DFT results

When the (210) facet of Ba1 Mn1 O4 Rb1 [Pnma] (terminated by O over O) is calculated with r2SCAN+U, the Mn magnetic moment (topmost sites, within atomic spheres) is 1.53 μB.
We ran r2SCAN+U on the (001) surface of Sr3NiScO6 [C2/c] (ending in half a plane of Ni over O) and found that its Ni magnetic moment (topmost sites, within atomic spheres) is 1.51 μB.